DFT results

Compound & Space group & Case & Functional & Density of electronic states g(E) within roughly 0.2 eV on either side of the Fermi level [states/eV per atom] & Average Fermi velocity [10⁵ m/s] \\
\hline
MoC & P-6m2 & on the lattice of VC & DFT-LDA & 0.186 & 6.928 \\